DFT results

Crystal & Symmetry & System & Method & Calculated band gap E$_{g}$ [eV] & experiment \\
\hline
rhombohedral cadmium(II) sulfide & R3m, no. 160 & - & revPBE0 & 2.97 & CdS (phase not stated): band gap = 2.42 eV (direct, bulk) \\
LiYRhSb & F-43m & - & r2SCAN50 & 2.32 & - \\
monoclinic ordered Ga$_{0.25}$Al$_{0.75}$P$_{0.75}$Sb$_{0.25}$ & Cm, no. 8 & - & LDA & 0.21 & - \\
hexagonal BaPt$_{3}$Ga$_{2}$ intermetallic & P6/mmm, no. 191 & - & HSE06 & 0.00 & - \\
trigonal ZrSn$_{2}$S$_{2}$Se$_{4}$ & P3m1, no. 156 & -1.2% uniaxial strain along [0001] & HSEsol & 1.17 & - \\
cubic rubidium potassium sodium arsenide (RbKNaAs) & F$\bar{4}$3m, no. 216 & - & LDA & 0.74 & - \\
monoclinic HfZrN$_{2}$Se & C2/m, no. 12 & - & HSE06 & 1.27 & - \\
cubic TiTaWRh intermetallic & F$\bar{4}$3m, no. 216 & - & HSEsol & 0.00 & - \\